DFT results

- Au in Fm-3m: PBE density of states within about 0.2 eV of the Fermi level 0.293 states/eV per atom, mean Fermi velocity 13.28 10⁵ m/s, shear modulus (Hill average) 19.42 GPa, Young's modulus (Hill average) 55.66 GPa, elastic constant C11 153.6 GPa, elastic constant C12 131.0 GPa; vs expt.: shear modulus = 28 GPa (hard), Young's modulus = 77 GPa (298 K, commercially pure), C11 = 186 GPa (fcc), C12 = 157 GPa (single crystal, 298 K, adiabatic)